DFT results

Formula  System  Theory  Remark  Result
bare anatase TiO2(101)  ligand transfer O* + SOCl2 → O-SOCl* + Cl*, which hands Cl to a top Ti atom (originally bonded to 5 O), 1.55 nm² cell  transition-state theory on HSE06-D3(BJ)//r²SCAN+rVV10  not checked against measurements  log10 of the pseudo-first-order rate constant in s⁻¹ per free site, from the gas at 1 Torr and 150 °C 3.9; log10 of the pseudo-first-order rate constant in s⁻¹ per free site, from the gas at 1 Torr and 250 °C 3.2; log10 of the pseudo-first-order rate constant in s⁻¹ per free site, from the gas at 1 Torr and 350 °C 2.8; log10 k (k in s⁻¹) at 150 °C, starting from the adsorbed state 5.8; log10 k (k in s⁻¹) at 250 °C, starting from the adsorbed state 7.0; log10 k (k in s⁻¹) at 350 °C, starting from the adsorbed state 7.9
α-cristobalite SiO2(101) with 4.9 NH2 per nm²  reaction N-H* + ZrCl4 → N-ZrCl3* + HCl (first ligand exchange), 1.63 nm² cell  transition-state theory on rev-vdW-DF2//r²SCAN+rVV10  r2SCAN+rVV10 missed its lab check on barriers; the products lie above the transition state; the surface is metastable, as it has a lower form  log_10 r for barrier crossing from the gas phase (r in s⁻¹ per unoccupied site, p = 1 Torr, T = 400 °C) 3.6; log10 k for the surface reaction of the adsorbed reactant (k in s⁻¹, 100 °C) -0.6; log10 k for the surface reaction of the adsorbed reactant (k in s⁻¹, 200 °C) 2.1; log10 k for the surface reaction of the adsorbed reactant (k in s⁻¹, 300 °C) 3.8; log10 k for the surface reaction of the adsorbed reactant (k in s⁻¹, 400 °C) 5.0
Si0.5Ge0.5(100)-(2×1), with one F on each dimer atom  etch step F2(g) → F (on a further Ge) + F (on its neighbour Si and the site's own Ge), with the surface's Si-Ge (the named bond) parted (the first reaction of F2 near the Ge-Si back bond of (*Si)2(*SiF)GeF), at a site where one Si atom starts bonded to Si at 2.35, Ge at 2.39, Ge at 2.40, Ge at 2.40 Å, 1.22 nm² cell  transition-state theory on r²SCAN+rVV10  this method missed its lab check on barriers; another bond may react more easily; one random arrangement of the alloy  log10 of the pseudo-first-order rate constant in s⁻¹ per free site, from the gas at 1 Torr and 600 °C 4.4
β-Si3N4(0001) with 6.0 NH2 and 6.0 NH per nm²  reaction N-Hf(NH2)2(NMe2)* + NH3 → N-Hf(NH2)3* + HNMe2 (co-reactant's ligand exchange; following N-H* + Hf(NMe2)4 → N-Hf(NMe2)3* + HNMe2 and then N-Hf(NMe2)3* + NH3 → N-Hf(NH2)(NMe2)2* + HNMe2 and then N-Hf(NH2)(NMe2)2* + NH3 → N-Hf(NH2)2(NMe2)* + HNMe2; the grafted Hf is bonded to one N, one NH and one NH2 of the surface), 1.50 nm² cell  transition-state theory on rev-vdW-DF2//r²SCAN+rVV10  r2SCAN+rVV10 missed its lab check on barriers; the products lie above the transition state  lg(r/s⁻¹) per free surface site, gas → TS, 1 Torr, 100 °C 0.7; lg(r/s⁻¹) per free surface site, gas → TS, 1 Torr, 200 °C 0.9; lg(r/s⁻¹) per free surface site, gas → TS, 1 Torr, 300 °C 1.1; lg(r/s⁻¹) per free surface site, gas → TS, 1 Torr, 400 °C 1.3; log10 k (s⁻¹) for barrier crossing from the adsorbed state, 100 °C 3.6; log10 k (s⁻¹) for barrier crossing from the adsorbed state, 200 °C 5.6
(2×1) Si(100) with one fluorine atom chemisorbed on each atom of the surface dimers  etch step (*Si)2(*SiF)SiF + ClF(g) → (*Si)(*SiF)SiF2 + *SiCl (ClF breaking the Si-Si back bond), cell area 1.18 nm²  transition-state theory on RPBE//r²SCAN+rVV10  r2SCAN+rVV10 missed its lab check on barriers; a lower path may exist  common logarithm of the rate in s⁻¹ per empty site for crossing the barrier from the gas at 1 Torr and 25 °C -8.6; common logarithm of the rate in s⁻¹ per empty site for crossing the barrier from the gas at 1 Torr and 250 °C -3.7; common logarithm of the rate in s⁻¹ per empty site for crossing the barrier from the gas at 1 Torr and 600 °C -0.9
bare (010) surface of α-MoO₃  ligand transfer O* + COF2 → O-COF* + F*, which hands F to a top Mo atom (originally bonded to 6 O), 1.29 nm² supercell  transition-state theory on HSE06-D3(BJ)//r²SCAN+rVV10  not checked against measurements; the slab may be too thin  log10 of the pseudo-first-order rate constant in s⁻¹ per free site, from the gas at 1 Torr and 150 °C -19.1; log10 of the pseudo-first-order rate constant in s⁻¹ per free site, from the gas at 1 Torr and 250 °C -15.2; log10 of the pseudo-first-order rate constant in s⁻¹ per free site, from the gas at 1 Torr and 350 °C -12.6; log10 k (k in s⁻¹) at 150 °C, starting from the adsorbed state -10.3; log10 k (k in s⁻¹) at 250 °C, starting from the adsorbed state -6.1; log10 k (k in s⁻¹) at 350 °C, starting from the adsorbed state -3.3
4H-SiC(0001̄) surface covered with H atoms  reaction SiH3(g) + H* → SiH4(g) (abstraction by a radical) at a surface C atom, cell area 0.98 nm²  transition-state theory on HSE06-D3(BJ)//r²SCAN+rVV10 with a CCSD(T) cluster correction  r2SCAN+rVV10 missed its lab check on barriers  log_10 r for barrier crossing from the gas phase (r in s⁻¹ per unoccupied site, p = 1 Torr, T = 1100 °C) 3.1; log_10 r for barrier crossing from the gas phase (r in s⁻¹ per unoccupied site, p = 1 Torr, T = 1350 °C) 3.5; log_10 r for barrier crossing from the gas phase (r in s⁻¹ per unoccupied site, p = 1 Torr, T = 1600 °C) 3.7
Ge(111) with a full layer of Cl, one on each top Ge atom  etch step (*Ge)3GeCl + H(g) → (*Ge)2GeHCl + *Ge• (H• breaking the Ge-Ge back bond), 1.25 nm² supercell  transition-state theory on r²SCAN+rVV10  this method missed its lab check on barriers; semilocal DFT tends to lower or remove radicals' barriers; the saddle may be that of another motion  log10 of the pseudo-first-order rate constant in s⁻¹ per free site, from the gas at 1 Torr and 25 °C 3.4; log10 of the pseudo-first-order rate constant in s⁻¹ per free site, from the gas at 1 Torr and 250 °C 4.2; log10 of the pseudo-first-order rate constant in s⁻¹ per free site, from the gas at 1 Torr and 600 °C 4.6
clean Si(001)-2×1, with one Ga atom in the nearest like top site that isn't bonded to the site  reaction Si2H6(g) → Si2H5* + H* (dissociative adsorption) at the two atoms of one dimer (bare Si and bare Si), 2.36 nm² cell  transition-state theory on r²SCAN+rVV10  this method missed its lab check on barriers  lg(r/s⁻¹) per free surface site, gas → TS, 1 Torr, 400 °C 3.7; lg(r/s⁻¹) per free surface site, gas → TS, 1 Torr, 600 °C 3.2; lg(r/s⁻¹) per free surface site, gas → TS, 1 Torr, 800 °C 2.8; lg(r/s⁻¹) per free surface site, gas → TS, 1 Torr, 1000 °C 2.7; log10 k (s⁻¹) for barrier crossing from the adsorbed state, 400 °C 10.3; log10 k (s⁻¹) for barrier crossing from the adsorbed state, 600 °C 10.5
surface-fluorinated monoclinic ZrO₂(1̄11) (F coverage: 18.0 atoms/nm²)  ligand transfer F* + BCl3 → Cl* + BFCl2, which hands Cl to a top Zr atom (originally bonded to 5 F and 3 O; already with 2 Cl in place of as many F), 1.33 nm² supercell  transition-state theory on rev-vdW-DF2//r²SCAN+rVV10  r2SCAN+rVV10 missed its lab check on barriers; a surface atom is also pulled from its site; the starting surface has a lower form; the surface is metastable, as it has a lower form  log10 of the pseudo-first-order rate constant in s⁻¹ per free site, from the gas at 1 Torr and 150 °C -5.1; log10 of the pseudo-first-order rate constant in s⁻¹ per free site, from the gas at 1 Torr and 250 °C -4.0; log10 of the pseudo-first-order rate constant in s⁻¹ per free site, from the gas at 1 Torr and 350 °C -3.2; log10 k (k in s⁻¹) at 150 °C, starting from the adsorbed state 1.8; log10 k (k in s⁻¹) at 250 °C, starting from the adsorbed state 3.6; log10 k (k in s⁻¹) at 350 °C, starting from the adsorbed state 4.8